r2SCAN+rVV10 gives charge-compensated Tb-doped tetragonal Hf₀.₅Zr₀.₅O₂ (P42/nmc) with Tb on 6.25% of cation sites and vacancies on 1.56% of O sites (relaxed lattice parameters and positions (zero stress), one Hf₁₅Zr₁₅Tb₂O₆₃ SQS, no configurational averaging) a Z*(Tb), mean of 4.03 e, a Z*(Hf), mean of 5.28 e, a Z*(Zr), mean of 5.40 e and a Z*(O), mean of -2.67 e.